{"formula": "gas-phase reaction MoH2(EtCp)2 → MoH2(EtCp) + EtCp", "xc": "a collision-limit estimate on ωB97M(2)//PBE0-D3(BJ) with Lindemann falloff", "remark": "not checked against measurements; far from the other functionals; a ground state's spin is unsure; the products need a change of spin", "upper bound on the rate constant as log10(k/s⁻¹), 300 °C, 100 Pa N₂": -26.0}